Simulation summary

Within r2SCAN+U with independent particles and r2SCAN+U's gap, YMoO3 (space group Pnma) is found to have an Abbe number of 20.5, a polarization-dependent absorption edge shift of 0.09 eV, an electronic contribution to the relative permittivity at the independent-particle level of 4.97, an α(589 nm) of 0.00 per μm and a theoretical maximum solar cell efficiency for a film 100 nm thick of 1.0 %.
Within r2SCAN with independent particles and HSE06's gap, KLaW2O8 (space group C2/m) is found to have an Abbe number of 32.0, a polarization-dependent absorption edge shift of 0.14 eV, an electronic contribution to the relative permittivity at the independent-particle level of 4.02, a theoretical maximum solar cell efficiency for a film 500 nm thick of 0.0 % and an α(589 nm) of 0.00 per μm.
SrY2O4 (space group Pnma) was studied in r2SCAN with independent particles and HSE06's gap, where its Abbe number equals 44.8, its polarization-dependent absorption edge shift equals 0.19 eV, its electronic contribution to the relative permittivity at the independent-particle level equals 3.63, its theoretical maximum solar cell efficiency for a film 500 nm thick equals 0.0 % and its α(589 nm) equals 0.00 per μm.
Mg2ZnS3 (space group Cc) was studied in r2SCAN with independent particles and HSE06's gap, where its Abbe number equals 23.0, its polarization-dependent absorption edge shift equals 0.02 eV, its electronic contribution to the relative permittivity at the independent-particle level equals 4.28, its theoretical maximum solar cell efficiency for a film 500 nm thick equals 0.0 % and its α(589 nm) equals 0.00 per μm.
Within an independent-particle absorption spectrum (r2SCAN, shifted to HSE06's gap), MgBeSe2 (space group I-42d) is found to have an Abbe number of 21.1, a long-wavelength birefringence in the independent-particle approximation of 0.009, a polarization-dependent absorption edge shift of 0.06 eV, a static refractive index in the independent-particle approximation of 2.23, an electronic contribution to the relative permittivity at the independent-particle level of 4.95 and a calculated energy of the absorption threshold above the fundamental gap of 0.59 eV.
3R β-CuSCN (space group R3m) was studied in r2SCAN+rVV10 with independent particles and HSE06's gap, where its Abbe number equals 15.9, its polarization-dependent absorption edge shift equals 0.61 eV, its electronic contribution to the relative permittivity at the independent-particle level equals 4.64, its theoretical maximum solar cell efficiency for a film 500 nm thick equals 0.2 % and its α(589 nm) equals 0.00 per μm.
Within r2SCAN with independent particles and G0W0's gap, MgGa2GeN4 (space group Pmn21) is found to have an Abbe number of 31.6, a polarization-dependent absorption edge shift of 0.10 eV, an electronic contribution to the relative permittivity at the independent-particle level of 4.52, a theoretical maximum solar cell efficiency for a film 500 nm thick of 0.0 % and an α(589 nm) of 0.00 per μm.
Within r2SCAN with independent particles and HSE06's gap, Mg3ZnS4 (space group P-43m) is found to have an Abbe number of 23.2, a polarization-dependent absorption edge shift of 0.00 eV, an electronic contribution to the relative permittivity at the independent-particle level of 4.16, a theoretical maximum solar cell efficiency for a film 500 nm thick of 0.0 % and an α(589 nm) of 0.00 per μm.
Ba2Sc2O5 (space group Pbam) was studied in r2SCAN with independent particles and HSE06's gap, where its Abbe number equals 35.1, its polarization-dependent absorption edge shift equals 0.39 eV, its electronic contribution to the relative permittivity at the independent-particle level equals 3.88, its theoretical maximum solar cell efficiency for a film 500 nm thick equals 0.0 % and its α(589 nm) equals 0.00 per μm.
CuZn2AlS4 (space group I-4) was studied in r2SCAN+rVV10 with independent particles and HSE06's gap, where its Abbe number equals 18.5, its polarization-dependent absorption edge shift equals 0.16 eV, its electronic contribution to the relative permittivity at the independent-particle level equals 5.41, its theoretical maximum solar cell efficiency for a film 500 nm thick equals 2.8 % and its α(589 nm) equals 0.00 per μm.
MnSn2O6 (space group Pbcn) was studied in an independent-particle absorption spectrum (r2SCAN, shifted to HSE06's gap), where its Abbe number equals 16.1, its photon energy at which the absorption coefficient reaches 1 μm⁻¹ equals 3.24 eV, its long-wavelength birefringence in the independent-particle approximation equals 0.070, its polarization-dependent absorption edge shift equals 0.08 eV, its static refractive index in the independent-particle approximation equals 2.22 and its electronic contribution to the relative permittivity at the independent-particle level equals 4.91.
Within r2SCAN+U with independent particles and r2SCAN+U's gap, MgMo2O4 (space group Fd-3m) is found to have an Abbe number of 21.8, an electronic contribution to the relative permittivity at the independent-particle level of 4.57, an α(589 nm) of 0.00 per μm and a theoretical maximum solar cell efficiency for a film 100 nm thick of 0.4 %.
Gd2Mo4O15 (space group P-1) was studied in r2SCAN+U with independent particles and r2SCAN+U's gap, where its Abbe number equals 14.0, its polarization-dependent absorption edge shift equals 0.38 eV, its electronic contribution to the relative permittivity at the independent-particle level equals 4.62, its α(589 nm) equals 0.00 per μm and its theoretical maximum solar cell efficiency for a film 30 nm thick equals 0.7 %.
alpha-BiTaO4 was studied in r2SCAN with independent particles and HSE06's gap, where its Abbe number equals 25.8, its polarization-dependent absorption edge shift equals 0.11 eV, its electronic contribution to the relative permittivity at the independent-particle level equals 4.96, its theoretical maximum solar cell efficiency for a film 500 nm thick equals 0.0 % and its α(589 nm) equals 0.00 per μm.
Within r2SCAN+rVV10 with independent particles and HSE06's gap, InSbBr6 (space group C2) is found to have an Abbe number of 11.6, a polarization-dependent absorption edge shift of 0.00 eV, an electronic contribution to the relative permittivity at the independent-particle level of 4.87, a theoretical maximum solar cell efficiency for a film 500 nm thick of 1.4 % and an α(589 nm) of 0.00 per μm.
Sn2O3 (space group R-3) was studied in r2SCAN with independent particles and HSE06's gap, where its Abbe number equals 16.1, its polarization-dependent absorption edge shift equals 0.59 eV, its electronic contribution to the relative permittivity at the independent-particle level equals 3.78, its theoretical maximum solar cell efficiency for a film 500 nm thick equals 1.0 % and its α(589 nm) equals 0.00 per μm.
Within r2SCAN with independent particles and HSE06's gap, Y3GaO6 (space group Cmc21) is found to have an Abbe number of 46.4, a polarization-dependent absorption edge shift of 0.19 eV, an electronic contribution to the relative permittivity at the independent-particle level of 3.63, a theoretical maximum solar cell efficiency for a film 500 nm thick of 0.0 % and an α(589 nm) of 0.00 per μm.
Sr2GaTaO6 (space group I4/m) was studied in r2SCAN with independent particles and HSE06's gap, where its Abbe number equals 40.6, its polarization-dependent absorption edge shift equals 0.06 eV, its electronic contribution to the relative permittivity at the independent-particle level equals 3.96, its theoretical maximum solar cell efficiency for a film 500 nm thick equals 0.0 % and its α(589 nm) equals 0.00 per μm.
Within r2SCAN with independent particles and HSE06's gap, Ca3Ga2Si3O12 (space group Ia-3d) is found to have an Abbe number of 69.3.
Within r2SCAN+U with independent particles and r2SCAN+U's gap, GdVO4 (space group I41/amd) is found to have an Abbe number of 17.0, a polarization-dependent absorption edge shift of 0.13 eV, an electronic contribution to the relative permittivity at the independent-particle level of 4.65, an α(589 nm) of 0.00 per μm and a theoretical maximum solar cell efficiency for a film 50 nm thick of 0.1 %.